{"formula": "TaC", "sg": "P63/mmc", "case": "(11-20) surface, 3.7 Å film", "xc": "GGA-PBEsol", "remark": "doubtful: it includes the strain energy of another functional's geometry", "γ_surf [J/m²]": 2.47, "observed": "TaC (phase not stated): mean surface energy 1.29 J/m² (1373 K)"}
{"formula": "monoclinic AlTi(010)", "sg": "C2/m", "case": "4.4 Å film", "xc": "GGA-PBEsol", "γ_surf [J/m²]": 2.00}
{"formula": "rhombohedral Ge2SbTa(11-20)", "sg": "R3m", "case": "5.5 Å film", "xc": "GGA-PBEsol", "γ_surf [J/m²]": 0.85}
{"formula": "wurtzite InAs", "sg": "P63mc", "case": "(10-10) surface, 14.9 Å film", "xc": "GGA-PBEsol", "γ_surf [J/m²]": 0.47, "observed": "InAs (F-43m): surface energy 0.43 J/m² (single crystal, (110) face, indentation)"}
{"formula": "NbMo", "sg": "Cmmm", "case": "(010) surface, 13.6 Å film", "xc": "GGA-PBEsol", "γ_surf [J/m²]": 2.73}
{"formula": "monoclinic Ge2NiRu(001)", "sg": "P2_1/m", "case": "18.9 Å film", "xc": "GGA-PBEsol", "γ_surf [J/m²]": 1.78}
{"formula": "orthorhombic GeNi4Si(100)", "sg": "Pmn2_1", "case": "7.5 Å film", "xc": "GGA-PBEsol", "γ_surf [J/m²]": 2.00}
{"formula": "Ni2GeSi", "sg": "P21/m", "case": "(010) surface, 5.1 Å film", "xc": "GGA-PBE", "γ_surf [J/m²]": 1.56}
{"formula": "rock-salt NaCl", "sg": "Fm-3m", "case": "(001) surface, 5.6 Å film", "xc": "CHGNet 0.3.0 (machine-learned potential)", "γ_surf [J/m²]": 0.11, "observed": "surface energy 0.3 J/m² ((001) face, extrapolated to 0 K, cleavage or contact angle)"}
{"formula": "Lu", "sg": "P63/mmc", "case": "(0001) surface, 16.4 Å film", "xc": "PET-OMat-S (machine-learned potential)", "γ_surf [J/m²]": 0.87}
{"formula": "orthorhombic Al2AsGaLa2(010)", "sg": "Imm2", "case": "6.5 Å film", "xc": "r²SCAN", "remark": "doubtful: it includes the strain energy of another functional's geometry", "γ_surf [J/m²]": 1.03}
{"formula": "CoWP", "sg": "Pnma", "case": "(001) surface, 6.7 Å film", "xc": "GGA-PBEsol", "γ_surf [J/m²]": 2.85}
{"formula": "Fe2P-type Pd2Si(10-10)", "case": "11.1 Å film", "xc": "PET-OMAD-S (machine-learned potential)", "γ_surf [J/m²]": 1.69}
{"formula": "FeSi-type CoSi(001)", "case": "6.6 Å film", "xc": "SevenNet-0+D3(BJ) (machine-learned potential)", "γ_surf [J/m²]": 2.10}
{"formula": "D0a MoNi3(100)", "case": "6.2 Å film", "xc": "PW91", "remark": "doubtful: it includes the strain energy of another functional's geometry", "γ_surf [J/m²]": 2.18}
{"formula": "monoclinic Al3Ga2Sb5(010)", "sg": "Cm", "case": "8.8 Å film", "xc": "GGA-PBE", "γ_surf [J/m²]": 0.50}
{"formula": "Pb3S2Se", "sg": "P-3m1", "case": "(10-10) surface, 7.3 Å film", "xc": "SevenNet-0 (machine-learned potential)", "γ_surf [J/m²]": 0.28}
{"formula": "rocksalt NTi(001)", "case": "19.1 Å film", "xc": "CHGNet 0.3.0 (machine-learned potential)", "γ_surf [J/m²]": 0.79}
{"formula": "orthorhombic Au2O3(010)", "sg": "Fdd2", "case": "6.4 Å film", "xc": "SevenNet-0+D3(BJ) (machine-learned potential)", "γ_surf [J/m²]": 0.99}
{"formula": "tetragonal Mg3O4Zn(100)", "sg": "I4/mmm", "case": "10.7 Å film", "xc": "WC", "remark": "doubtful: it includes the strain energy of another functional's geometry", "γ_surf [J/m²]": 0.98}
{"formula": "HfMoN2", "sg": "P-6m2", "case": "(11-20) surface, 7.3 Å film", "xc": "GGA-PBEsol", "γ_surf [J/m²]": 2.43}
{"formula": "CdHgS2", "sg": "Pca21", "case": "(100) surface, 10.8 Å film", "xc": "GGA-PBE", "remark": "doubtful: it includes the strain energy of another functional's geometry", "γ_surf [J/m²]": 0.23}
{"formula": "fcc Cu(110)", "case": "5.0 Å film", "xc": "MEAM (force field)", "γ_surf [J/m²]": 1.38, "observed": "Cu (Fm-3m): mean surface energy 1.725 J/m² (crystal-vapour)"}
{"formula": "anti-K2NiF4-type OSb2Sr4(100)", "case": "12.3 Å film", "xc": "MACE-MPA-0 (machine-learned potential)", "γ_surf [J/m²]": 0.63}